formula & symmetry & theory & result \\
\hline
AlCu$_2$Hf & P6$_3$/mmc, #194 & DFT (PBEsol) & ΔH$_f$ -0.3 eV atom⁻¹ \\
Mg$_4$SSe$_2$Te & Pmm2, #25 & MACE-MPA-0+D3(BJ) (machine-learned potential) & frequency of the lowest Γ-point optical mode (negative values denote imaginary frequencies) 46.15 cm^-1 \\
IrV & Pm$\bar{3}$m, #221 & DFT (LDA) & magnetization M 0.5 μ_B/atom \\
N$_3$Sc$_2$Zr & Immm, #71 & MN15-L & calculated E$_g$ 0.0 eV \\